{"formula": "As-doped a-Ti₀.₅₀(Si,Ge)0.50/Si₀.₅Ge₀.₅ contact sample 2 (dopant on Si site 2, plane 4, coordination: 3 Ge + 1 Si)", "xc": "r²SCAN (VASP, relaxed)", "impurity segregation energy from the bulk [eV]": -0.337, "change in electron barrier height (ΔΦB,n) [eV]": -0.504, "dopant-induced volume change [Å3]": 5.73}
{"formula": "Ga for Ge in the film (site 1, with 5 Ti and 1 Ge as neighbours) at a contact of amorphous Ti0.50(Si,Ge)0.50 on Si0.5Ge0.5, sample 13", "xc": "PET-MAD (a learned potential, unrelaxed)", "impurity segregation energy from the bulk [eV]": -0.0551}